Within r2SCAN meta-GGA, a (001)-oriented film of ZrMgN2 (~11 Å thick ({11-20} of the parent hexagonal lattice), outermost Mg replaced by Cu) (remark: doubtful) is found to have an E_vac − E_F of 3.3 eV.
Within HSE06 hybrid DFT, an AuCaSr2(010) slab (space group Pnma, #62) (5.2-Å-thick slab) is found to have an E_vac − E_F of 2.4 eV.
an antifluorite Mg2Si(311) slab (5.7-Å-thick slab) was studied in HSE06 hybrid DFT, where its E_vac − E_F equals 4.4 eV.
a PtRh2Ir(11-20) slab (space group R-3m, #166) (8.1-Å-thick slab) was studied in MS0, where its E_vac − E_F equals 4.8 eV.
an Al3Ni2IrY3(10-10) slab (space group P-62m, #189) (18.1-Å-thick slab) was studied in DFT (PBEsol), where its E_vac − E_F equals 3.1 eV.
a MoSc5N6(010) slab (space group C2/m, #12) (4.7-Å-thick slab) was studied in DFT (PBEsol) (remark: doubtful), where its E_vac − E_F equals 2.5 eV.
Within HSE06 hybrid DFT, an YB(100) slab (space group Cmcm, #63) (5.3-Å-thick slab) is found to have an E_vac − E_F of 3.7 eV.
Within r2SCAN+SOC, a PdTe5(100) slab (space group P2/m, #10) (20.3-Å-thick slab) is found to have an E_vac − E_F of 4.9 eV.
a NbCuK2Se4(100) slab (space group Fddd, #70) (4.3-Å-thick slab) was studied in HISS (remark: doubtful: a missing or small moment may come from starting with too little spin, or none), where its E_vac − E_F equals 3.5 eV.
an Al5Ni2Ti(100) slab (space group I4/mmm, #139) (3.9-Å-thick slab) was studied in r2SCAN meta-GGA, where its E_vac − E_F equals 4.4 eV.
a FePTe(001) slab (space group P21/c, #14) (8.2-Å-thick slab) was studied in DFT-LDA, where its E_vac − E_F equals 4.9 eV.
Within r2SCAN+SOC, a Zn2LaBaSi2(11-20) slab (space group P-3m1, #164) (6.4-Å-thick slab) is found to have an E_vac − E_F of 3.4 eV.
The point defect Si_Bi[0] in a sheet of SiBiTe3 (30 atoms/cell) was studied in r2SCAN+D4, where its E_vac − E_F equals 5.0 eV.
Within HSE06 hybrid DFT, a Cu7Ni2(10-10) slab (space group P-31m, #162) (11.2-Å-thick slab) is found to have an E_vac − E_F of 4.3 eV.
a Pt4Co5(100) slab (space group I4/mmm, #139) (7.8-Å-thick slab) was studied in HSE06 hybrid DFT, where its E_vac − E_F equals 4.5 eV.
Within DFT (PBEsol), a (111)-oriented film of Tl3Sr (around 8 angstroms thick, outermost strontium swapped out for barium) is found to have an E_vac − E_F of 2.9 eV.
Within vdW-DF3-opt1, an Al6Pd5(110) slab (space group C2/m, #12) (11.0-Å-thick slab) is found to have an E_vac − E_F of 4.5 eV.
Within r2SCAN meta-GGA, the (11-20) surface of BaCuTeO6 (space group P312) (7.7 Å film) is found to have an E_vac − E_F of 6.8 eV.
an Al3PtNb2(10-10) slab (space group P63/mmc, #194) (4.5-Å-thick slab) was studied in r2SCAN+SOC, where its E_vac − E_F equals 4.2 eV.
A (11-20)-oriented film of Pd2YSb (around 11 Å in thickness, indices relative to the ordered structure's axes, outermost Pd exchanged for Ni) was studied in BLYP, where its E_vac − E_F equals 3.3 eV.
Within HISS, a (110)-oriented film of SnPd (around 10 angstroms thick, outermost tin swapped out for silicon) is found to have an E_vac − E_F of 4.5 eV.
Within HSE12, a NiIrY2(010) slab (space group Amm2, #38) (11.6-Å-thick slab) is found to have an E_vac − E_F of 3.4 eV.
an ordered Hf0.5Zr0.5NbSn(100) slab (space group I4mm, #107) (8.0-Å-thick slab) was studied in r2SCAN meta-GGA, where its E_vac − E_F equals 4.2 eV.
Within HSE06 hybrid DFT, a η-Sn4Au(100) slab (space group Ccce, #68) (6.6-Å-thick slab) is found to have an E_vac − E_F of 4.2 eV.